Calculated properties

formula; symmetry; case; functional; remark; result
diamond cubic Si; Fd-3m, cubic; B–Ni defect pair (B_Si–Ni_i), spin-polarized, total moment 1 μB at charge state 0 and 0 μB at charge state -1; HISS; such barriers missed their lab check, and real ones can be far lower; activation barrier for capture of a hole at charge -1, Marcus model 0.76 eV
β-Si3N4; P63/m; P on Si's site, net spin 0 μB at charge +1 and 1 μB at charge 0; DD-r2SCAN; "one charge is never the lowest (negative U); the carrier changes its orbital on the way; such barriers missed their lab check, and real ones can be far lower"; "Marcus barrier height for electron trapping at the defect with charge +1 0.00 eV; classical hole capture barrier at charge 0 from the configuration coordinate diagram 1.46 eV; activation barrier for capture of a hole at charge 0, Marcus model 2.01 eV"
4H-SiC; -; As–vacancy defect pair (As_Si–v_C), hexagonal-site C plus hexagonal-site Si, spin moment 0 μB at q = +1, 1 μB at q = 0; DD-r2SCAN; "the carrier changes its orbital on the way; such barriers missed their lab check, and real ones can be far lower"; "Marcus barrier height for electron trapping at the defect with charge +1 0.26 eV; activation barrier for capture of a hole at charge 0, Marcus model 1.04 eV"
monoclinic HfO2; -; Cu on the Hf site (Cu_Hf), total magnetic moment 2 μB for q = -1 and 1 μB for q = -2, metastable configuration at q = -1; DD-r2SCAN; "the host also self-traps holes; such barriers missed their lab check, and real ones can be far lower"; activation barrier for capture of a hole at charge -2, Marcus model 0.03 eV
beta-Ga2O3; -; vacancy–H defect pair (v_O–H_i), 3-coordinate O site, mean O–Ga bond length 1.91 Å, spin-only moments 0 μB (charge +3) and 1 μB (charge +2), charge +3 in a higher-lying local minimum; r²SCAN; "it has rearranged away from the named sites; one charge is never the lowest (negative U); the pair isn't bound at some charges; one vibration describes it poorly; the host also self-traps holes; from an extrapolated curve; such barriers missed their lab check, and real ones can be far lower"; activation barrier for capture of a hole at charge +2, Marcus model 0.02 eV
alpha-quartz SiO2; P3221; Ga on Si's site, net spin 2 μB at charge +1 and 1 μB at charge 0, in a metastable form at charge 0; DD-r2SCAN; such barriers missed their lab check, and real ones can be far lower; activation barrier for capture of a hole at charge 0, Marcus model 0.01 eV
zinc-blende Si0.5Ge0.5; -; Rh on the Si site (Rh_Si), alloy with ordered site occupancy, spin-only moment 1 μ_B at charge state 0, 0 μ_B at charge state -1; r²SCAN; "the same atoms are lower as another defect; the carrier changes its orbital on the way; a real capture probably passes through an excited state; such barriers missed their lab check, and real ones can be far lower"; "Marcus barrier height for electron trapping at the defect with charge 0 0.00 eV; activation barrier for capture of a hole at charge -1, Marcus model 0.44 eV"
hexagonal GaN; -; Mn on the Ga site (Mn_Ga), spin-polarized, total moment 3 μB at charge state +1 and 4 μB at charge state 0; r²SCAN; such barriers missed their lab check, and real ones can be far lower; "Marcus barrier height for electron trapping at the defect with charge +1 0.40 eV; activation barrier for capture of a hole at charge 0, Marcus model 0.02 eV"
zinc-blende InP; -; Ga on the P site (Ga_P), spin-polarized, total moment 3 μB at charge state +1 and 2 μB at charge state 0; HSE06; "the same atoms are lower as another defect; the spin is unsure; such barriers missed their lab check, and real ones can be far lower"; "Marcus barrier height for electron trapping at the defect with charge +1 0.29 eV; classical hole capture barrier at charge 0 from the configuration coordinate diagram 0.05 eV; activation barrier for capture of a hole at charge 0, Marcus model 0.03 eV"
InGaZnO4; P2/m, monoclinic; Li–H defect pair (Li_Zn–H_i), ordered-cation model, N↑ − N↓ equivalent to 1 μB at q = +1 and 0 μB at q = 0; HISS; "from an extrapolated curve; such barriers missed their lab check, and real ones can be far lower"; "Marcus barrier height for electron trapping at the defect with charge +1 0.86 eV; classical hole capture barrier at charge 0 from the configuration coordinate diagram 0.06 eV; activation barrier for capture of a hole at charge 0, Marcus model 0.07 eV"
bixbyite In2O3; Ia-3; vacancy of O, net spin 0 μB at charge +2 and 1 μB at charge +1; HISS; "the host also self-traps holes; from an extrapolated curve; such barriers missed their lab check, and real ones can be far lower"; activation barrier for capture of a hole at charge +1, Marcus model 2.06 eV
hexagonal La2O3; -; missing La atom (v_La), spin-polarized, total moment 1 μB at charge state -2 and 0 μB at charge state -3; HISS; "one charge is never the lowest (negative U); from an extrapolated curve; such barriers missed their lab check, and real ones can be far lower"; Marcus barrier height for electron trapping at the defect with charge -2 1.89 eV
monoclinic ZrO2; P2_1/c, monoclinic; Ru on the Zr site (Ru_Zr), spin-polarized, total moment 2 μB at charge state +2 and 3 μB at charge state +1; HSE06; "the spin is unsure; a lower electronic state was found; the host also self-traps holes; from an extrapolated curve; such barriers missed their lab check, and real ones can be far lower"; activation barrier for capture of a hole at charge +1, Marcus model 0.12 eV
wurtzite AlN; -; Hg on the Al site (Hg_Al), spin-polarized, total moment 2 μB at charge state +1 and 1 μB at charge state 0; HISS; such barriers missed their lab check, and real ones can be far lower; activation barrier for capture of a hole at charge 0, Marcus model 0.03 eV
zinc-blende GaP; -; Ru on the Ga site (Ru_Ga), spin-polarized, total moment 1 μB at charge state 0 and 2 μB at charge state -1; HISS; "the spin is unsure; such barriers missed their lab check, and real ones can be far lower"; "Marcus barrier height for electron trapping at the defect with charge 0 0.83 eV; activation barrier for capture of a hole at charge -1, Marcus model 1.79 eV"
alpha-Ge; -; substitutional Au (Au_Ge), spin-polarized, total moment 0 μB at charge state +1 and 1 μB at charge state 0; HISS; "the spin is unsure; such barriers missed their lab check, and real ones can be far lower"; activation barrier for capture of a hole at charge 0, Marcus model 0.01 eV